When the aqueous cleavage of the Si-C bond of SiF3-CH3 (a cluster model of a low-k organosilicate) by water (1 further explicit water, in pure water, associative path) is calculated with r2SCAN-D4/SMD//B3LYP-D4 (remark: this method missed its lab check), the complexation free energy at 25 °C (reactant complex minus separated reactants) is 19.2 kJ mol⁻¹, the Gibbs energy of the first transition state relative to the separated reactants (2 Si-O bonds form, 25 °C) is 66.1 kJ/mol, the ΔG(separated reactants → intermediate adduct) at 25 °C is 62.9 kJ mol⁻¹, the Gibbs energy of the Si–C cleavage/H-transfer transition state (TS2) at 25 °C measured from the reactants at infinite separation is 165.4 kJ mol⁻¹ and the Gibbs energy ΔG of the post-reactive complex relative to the reactants at infinite separation (25 °C) is -71.4 kJ mol⁻¹.

We ran LC-ωPBE-D3(BJ)/SMD//B3LYP-D4 on Si–Si bond cleavage by aqueous OH⁻ at the (111)-like Si(OH)-Si corner site of the H-terminated Si10 cage cluster (reactants plus 3 explicit H2O, etchant conc. 1 M, direct non-adduct route) (remark: this method missed its lab check) and found that its complexation free energy at 25 °C (reactant complex minus separated reactants) is -15.1 kJ mol⁻¹, its relative Gibbs free energy of transition state 1 at 25 °C (Si–O bond making, Si–Si bond breaking and H transfer, separated reactants = 0) is 72.7 kJ mol⁻¹, its G_rel of the intermediate after bond scission and attachment of a new group to the center (25 °C, reference: separated reactants) is 30.0 kJ mol⁻¹, its relative free energy of the second transition structure (H transfer) at 25 °C, with the sum of the isolated reactants set to zero is 33.4 kJ mol⁻¹ and its Gibbs energy ΔG of the post-reactive complex relative to the reactants at infinite separation (25 °C) is -63.6 kJ mol⁻¹.

We ran ωB97M-V/SMD//B3LYP-D4 on Si–N bond cleavage by HF together with H3O⁺ in the silicon nitride cluster model Si(NH2)F2-NHSiH3 in aqueous solution (with 3 extra water molecules treated explicitly, 1 mol L⁻¹ preassembled etchant, via an associative pathway) (remark: this method missed its lab check) and found that its complexation free energy at 25 °C (reactant complex minus separated reactants) is 16.5 kJ mol⁻¹, its Gibbs energy of activation for TS1 measured from the separated reactants (Si-O formation and H transfer, 25 °C) is 22.2 kJ mol⁻¹, its Gibbs energy change from the separated reactants to the first intermediate (adduct) at 25 °C is -19.6 kJ mol⁻¹, its free energy of the second transition state (3 hydrogen transfers) with respect to the isolated reactants at 25 °C is -16.6 kJ mol⁻¹, its relative Gibbs energy of the adduct INT2 (25 °C, separated reactants as zero) is -22.7 kJ mol⁻¹ and its G_rel of the 3rd TS (H transfer, T = 25 °C, zero at separated reactants) is -18.1 kJ mol⁻¹.

When the aqueous cleavage of the Si-O bond of Si(OSiH3)2(SiH3)-OSiH3 (a cluster model of silicon's native oxide) by HF (3 additional explicit H₂O, etchant at 1 mol L⁻¹, associative reaction path) is calculated with LC-ωPBE-D3(BJ)/SMD//B3LYP-D4 (remark: this method missed its lab check), the complexation free energy at 25 °C (reactant complex minus separated reactants) is 35.1 kJ mol⁻¹, the G_rel of the 1st TS (Si–F formation with 2-fold H transfer, 25 °C, separated reactants as reference) is 60.6 kJ mol⁻¹, the ΔG(separated reactants → intermediate adduct) at 25 °C is 55.5 kJ mol⁻¹, the ΔG_TS2 (Si-O breaking + H transfer, T = 25 °C, relative to the free reactants) is 56.2 kJ mol⁻¹ and the Gibbs energy ΔG of the post-reactive complex relative to the reactants at infinite separation (25 °C) is 33.3 kJ mol⁻¹.

We ran LC-ωPBE-D3(BJ)/SMD//B3LYP-D4 on the Hf-O bond-breaking step in the wet etch of HfF3-OSi(OH)3 (cluster model of Hf silicate) by aqueous H2O2 (O-O bond retained) (3 additional explicit water molecules, 1 M etchant, pathway in which the metal first binds the incoming group) (remark: this method missed its lab check; includes the metal's uptake of water; the metal may hold too few waters; forms with a further bridge, which can be much lower, were left out) and found that its complexation free energy at 25 °C (reactant complex minus separated reactants) is -74.8 kJ mol⁻¹, its G_rel of the 1st TS (forming Hf–O bond, 25 °C, zero at separated reactants) is -44.5 kJ mol⁻¹, its free-energy difference at 25 °C (first intermediate, with the bond intact and a non-water entering group attached to the metal, minus separated reactants) is -62.0 kJ mol⁻¹, its free energy of the second transition state (2 hydrogen transfers) with respect to the isolated reactants at 25 °C is -24.7 kJ mol⁻¹, its relative free energy of the bond-intact second intermediate bearing a new non-aqua ligand on the metal (25 °C, sum of isolated reactants set to zero) is -52.7 kJ mol⁻¹ and its Gibbs free energy of TS3 (Hf-O bond cleavage) relative to the separated reactants at 25 °C is -8.9 kJ mol⁻¹.

When the aqueous cleavage of the Si-H bond of Si(SiH3)(PH2)(OH)-H (a cluster model of silicon with phosphorus) by OH⁻ (3 additional explicit H₂O, etchant at 1 mol L⁻¹, associative reaction path) is calculated with DLPNO-CCSD(T)/CBS//B3LYP-D4 plus ωB97M-V/SMD solvation (remark: this method missed its lab check), the complexation free energy at 25 °C (reactant complex minus separated reactants) is -21.0 kJ mol⁻¹, the Gibbs energy of activation for TS1 measured from the separated reactants (Si-O formation and H transfer, 25 °C) is 40.3 kJ mol⁻¹, the Gibbs energy change from the separated reactants to the first intermediate (adduct) at 25 °C is -0.6 kJ mol⁻¹, the G(TS2) − G(separated reactants) for the Si–H bond-breaking step at 25 °C is 44.2 kJ mol⁻¹, the ΔG(IM2) relative to isolated reactants (bond cleaved, new group on central atom, T = 25 °C) is 28.2 kJ mol⁻¹ and the G_rel of the 3rd TS (H transfer, T = 25 °C, zero at separated reactants) is 27.4 kJ mol⁻¹.

When Ga–As bond oxidation in GaCl2(H2O)-AsH2 (GaAs cluster model) by aqueous H2O2 (with 3 extra water molecules treated explicitly, 1 mol L⁻¹ etchant, oxidation via a multistep mechanism) is calculated with ωB97M-V/SMD//B3LYP-D4 (remark: this method missed its lab check; includes the metal's uptake of water; the metal may hold too few waters), the complexation free energy at 25 °C (reactant complex minus separated reactants) is 12.3 kJ mol⁻¹, the Gibbs energy of the intermediate relative to the separated reactants (with the bond whole and no new group other than water on the metal after the oxidant has split, 25 °C) is -268.7 kJ/mol and the Gibbs energy ΔG of the post-reactive complex relative to the reactants at infinite separation (25 °C) is -310.0 kJ mol⁻¹.

We ran LC-ωPBE-D3(BJ)/SMD//B3LYP-D4 on the aqueous cleavage of the Ge-N bond of Ge(OH)3-NHGeH3 (a cluster model of germanium oxynitride) by HF with H3O⁺ (with 3 extra water molecules treated explicitly, 1 mol L⁻¹ preassembled etchant, via an associative pathway) (remark: this method missed its lab check) and found that its complexation free energy at 25 °C (reactant complex minus separated reactants) is -20.5 kJ mol⁻¹, its Gibbs energy of activation for TS1 measured from the separated reactants (Ge-F formation and H transfer, 25 °C) is -10.7 kJ mol⁻¹, its ΔG(separated reactants → intermediate adduct) at 25 °C is -46.8 kJ mol⁻¹, its G(TS2) − G(separated reactants) for the Ge–N bond-breaking step at 25 °C is 11.7 kJ mol⁻¹ and its Gibbs energy ΔG of the post-reactive complex relative to the reactants at infinite separation (25 °C) is -61.7 kJ mol⁻¹.

When the oxidation of the Si-Si bond in the silicon cluster model Si(OH)3-SiH3 by Br2 in aqueous solution (3 additional explicit water molecules, 1 M etchant, single-step oxidation) is calculated with r2SCAN-D4/SMD//B3LYP-D4 (remark: this method missed its lab check; a structure keeps a stray imaginary mode), the complexation free energy at 25 °C (reactant complex minus separated reactants) is 17.9 kJ mol⁻¹.

We ran LC-ωPBE-D3(BJ)/SMD//B3LYP-D4 on the aqueous cleavage of the Si-O bond of SiF2-O in the ring SiF2O(SiH2O)2 (a cluster model of strained SiO2) by water (helped by H3PO4) (3 additional explicit H₂O, etchant at 1 mol L⁻¹, associative reaction path) (remark: this method missed its lab check) and found that its complexation free energy at 25 °C (reactant complex minus separated reactants) is 19.1 kJ mol⁻¹, its G_rel of the 1st TS (forming Si–O bond, 25 °C, zero at separated reactants) is 50.8 kJ mol⁻¹, its Gibbs energy change from the separated reactants to the first intermediate (adduct) at 25 °C is 30.3 kJ mol⁻¹, its relative Gibbs energy of the adduct INT2 (25 °C, separated reactants as zero) is 38.5 kJ mol⁻¹ and its Gibbs energy ΔG of the post-reactive complex relative to the reactants at infinite separation (25 °C) is 8.1 kJ mol⁻¹.

We ran r2SCAN-D4/SMD//B3LYP-D4 on the reaction of the OH⁻ anion with GeH2(OH)–SnH3 (model compound for GeSn) that cleaves the Ge–Sn linkage in water (reactants plus 3 explicit H2O, etchant conc. 1 M, direct non-adduct route) (remark: this method missed its lab check) and found that its complexation free energy at 25 °C (reactant complex minus separated reactants) is 8.3 kJ mol⁻¹, its TS1 Gibbs energy at 25 °C referenced to the separated reactants (germanium–oxygen bond formation, germanium–tin bond cleavage and hydrogen transfer) is 70.3 kJ mol⁻¹, its G_rel of the intermediate after bond scission and attachment of a new group to the center (25 °C, reference: separated reactants) is 16.9 kJ mol⁻¹, its relative free energy of the second transition structure (H transfer) at 25 °C, with the sum of the isolated reactants set to zero is 58.6 kJ mol⁻¹ and its Gibbs energy ΔG of the post-reactive complex relative to the reactants at infinite separation (25 °C) is 17.6 kJ mol⁻¹.

When the aqueous cleavage of the Si-O bond of SiH2(OSiH3)-OSiH3 (a cluster model of hydrogen silsesquioxane) by acid hydrolysis with H3O⁺ (3 additional explicit H₂O, etchant at 1 mol L⁻¹, associative reaction path) is calculated with ωB97M-V/C-PCM//B3LYP-D4 (remark: this method missed its lab check; probably too high, as the hydronium must stay beside the bond), the complexation free energy at 25 °C (reactant complex minus separated reactants) is 46.4 kJ mol⁻¹, the Gibbs energy of activation for TS1 measured from the separated reactants (Si-O formation and H transfer, 25 °C) is 81.4 kJ mol⁻¹, the ΔG(separated reactants → intermediate adduct) at 25 °C is 68.3 kJ mol⁻¹, the ΔG_TS2 (Si-O breaking + H transfer, T = 25 °C, relative to the free reactants) is 78.9 kJ mol⁻¹ and the Gibbs energy ΔG of the post-reactive complex relative to the reactants at infinite separation (25 °C) is 58.0 kJ mol⁻¹.